We ran r2SCAN on C at a Σ = 13 (431)[-111] symmetric tilt GB in body-centred cubic Mo (most stable site, one solute atom per 1.01 nm²) and found that its shortest C-Mo distance from the solute is 2.11 Å, its Bader charge of the C solute is -1.47 e and its Voronoi volume of the C solute is 10.9 Å³.